Co3Cu3Cd2N2 in P-4m2, No. 115, ε_biax = +0.8% in the (001) plane
functional: DFT-r2SCAN
net moment: 0.3 μB/atom

SrMn3Fe4O12 in Immm
functional: DFT-r2SCAN
net moment: 0.2 μB/atom

Pb2FeTaO6 in Fm-3m, No. 225
functional: DFT-PBEsol
remark: doubtful: the run may have ended in a false, metastable or unconverged electronic or spin state
net moment: 0.1 μB/atom

FeCo7 in Cmm2
functional: DFT-PBE
net moment: 1.7 μB/atom

rhombohedral BiFeO3, +1.6% [0001] uniaxial strain
functional: DFT-r2SCAN
remark: not the ground state
net moment: 1.0 μB/atom
experiment: BiFeO3 (perovskite): saturation moment per atom 0.01 μB (in a saturating field, 5 K, weak ferromagnetism of canted antiferromagnet, epitaxial film, SQUID magnetometry)

FeMoSi2 in P21, +2% biaxial strain in the (001) plane, other dimensions held
functional: DFT-PBEsol
net moment: 0.1 μB/atom

Cd2FeSiO5 in P4/nmm, No. 129
functional: DFT-r2SCAN
net moment: 0.5 μB/atom

Sr2FeOsO6 in I4/mmm, No. 139
functional: DFT (LDA)
remark: doubtful
net moment: 0.4 μB/atom